{"formula": "K₂ZnSi₂O₆", "sg": "C222₁", "xc": "DFT-r2SCAN", "heat of formation [eV atom⁻¹]": -2.58}
{"formula": "LiIn(IO₃)₄", "sg": "P1̄", "xc": "r²SCAN+rVV10", "heat of formation [eV atom⁻¹]": -0.77}
{"formula": "BaSi2As2", "sg": "P42mc", "xc": "r²SCAN+rVV10", "heat of formation [eV atom⁻¹]": -0.66}
{"formula": "Hg₃SeS₂", "sg": "Cc", "xc": "r²SCAN+rVV10", "heat of formation [eV atom⁻¹]": -0.21}